Calculated properties

When V$_3$Mn$_2$Ni [P4/mmm] is calculated with r2SCAN, the volume is 13 Å³/atom. We ran r2SCAN on Ca$_3$SiAs$_4$ [Pnma] and found that its volume is 24 Å³/atom. We ran r2SCAN on TaNb$_5$Ru$_6$ [Immm] and found that its volume is 16 Å³/atom. When K$_3$Ba$_2$WO$_6$ [P$\bar{1}$] is calculated with r²SCAN+U, the volume is 18 Å³/atom. When CaPd2In [Fm-3m] is calculated with r2SCAN, the volume is 19 Å³/atom. When Hf$_5$ZrRu$_6$ [Cmmm] is calculated with r2SCAN, the volume is 17 Å³/atom. When K$_4$U$_3$TiO$_{12}$ [I4/mmm] is calculated with r²SCAN+U, the volume is 15 Å³/atom. We ran r2SCAN on Ru$_6$AlSi$_5$ [Immm] and found that its volume is 12 Å³/atom.